Within DFT-HSE06, xenotime-type dysprosium orthoarsenate (remark: 4f levels left out) is found to have a calculated direct gap Eg^dir of 6.27 eV.

Li2MnO2 in Immm was studied in DFT-PBE, where its ΔEf equals -1.72 eV atom⁻¹.

Within DFT-PBE, U2Ir2Ge3Sb in Immm is found to have a crystallographic density Dx of 12.36 g/cm3, a ΔE vs. competing phases of 88 meV/atom, a cohesive energy Ec of 5.53 eV atom⁻¹ and a DOS at the Fermi level of 1.28 per eV per atom.

Within r²SCAN+U, KTiF4 in Cmcm is found to have a maximum local magnetic moment of 0.70 μ_B, a saturation magnetization of 0.00 T and a min(E_non-FM) − EFM of -18 meV per magnetic atom.

Ca2GaTaO6 in P2_1/c was studied in DFT-r2SCAN, where its crystallographic density Dx equals 6.18 g/cm3, its ΔE vs. competing phases equals -18 meV/atom and its cohesive energy Ec equals 6.25 eV atom⁻¹.

Within r²SCAN+rVV10, TaNbS in P4/nmm is found to have a crystallographic density Dx of 10.03 g/cm3, a ΔE vs. competing phases of -6 meV/atom, a cohesive energy Ec of 6.85 eV atom⁻¹ and a DOS at the Fermi level of 0.59 per eV per atom.

Within DFT-r2SCAN, ThMn4As4 in P2/m is found to have a cell volume per atom of 23.6 A^3/atom.

copper(I) perrhenate (CuReO4) in F-43m (no spin) was studied in DFT-r2SCAN, where its ΔEf equals -1.40 eV atom⁻¹.

Rb2PdCr9S16 in P1 was studied in DFT-r2SCAN, where its total magnetic moment per atom equals 0.00 μ_B/atom.

When RbCaF3 (Pm-3m) is measured, the density is 3.429 g/cm³ (cubic perovskite, 298 K, X-ray density). Within r²SCAN+rVV10, RbCaF3 in Pm-3m is found to have a crystallographic density Dx of 3.50 g/cm3, a ΔE vs. competing phases of -7 meV/atom and a cohesive energy Ec of 4.90 eV atom⁻¹.

Within DFT-r2SCAN, TiNiAs in P-62m is found to have a ΔEf of -0.80 eV atom⁻¹.

Within PBE0, manganese(I) chloride (MnCl) in R-3m is found to have a calculated direct gap Eg^dir of 3.18 eV and a crystallographic density Dx of 3.10 g/cm3.

rubidium hexafluorozirconate (Rb2ZrF6) in Fm-3m was studied in DFT-r2SCAN, where its total magnetic moment per atom equals 0.00 μ_B/atom.

Within DFT-r2SCAN, Cs4IrO4 in C2/m is found to have a maximum local magnetic moment of 1.17 μ_B and a saturation magnetization of 0.00 T.

Within r²SCAN+U, Mn2SiO5 in C2/c is found to have a cell volume per atom of 10.4 A^3/atom.

Within DFT-r2SCAN, Ta2Co2NiSi in Ama2 is found to have a cell volume per atom of 12.6 A^3/atom.

Rb2OsO4 in P-62m was studied in DFT-r2SCAN, where its ΔEf equals -1.55 eV atom⁻¹.

Ti6CuGe2 in P-62m was studied in DFT-r2SCAN, where its cell volume per atom equals 15.9 A^3/atom.

ScNiB2 in Pnma was studied in DFT-r2SCAN, where its cell volume per atom equals 10.2 A^3/atom.

CoCrO(AsO4) in C2/c was studied in r²SCAN+U, where its cell volume per atom equals 11.6 A^3/atom.

Tl2AuInSe4 in I4/mcm was studied in r²SCAN+rVV10, where its crystallographic density Dx equals 7.86 g/cm3, its ΔE vs. competing phases equals 26 meV/atom and its cohesive energy Ec equals 3.18 eV atom⁻¹.

Within r²SCAN+U fit to orders, Monte Carlo, FeSbOF6 in Cc (transition: Néel) is found to have a Néel temperature TN from a fit to the energies of magnetic orderings of 9 K.

KLiFe2O4 in R3 was studied in DFT-r2SCAN, where its crystallographic density Dx equals 3.07 g/cm3, its ΔE vs. competing phases equals 36 meV/atom and its cohesive energy Ec equals 4.72 eV atom⁻¹.

Within DFT-r2SCAN, CeIrAl in Pnma is found to have a total magnetic moment per atom of 0.13 μ_B/atom.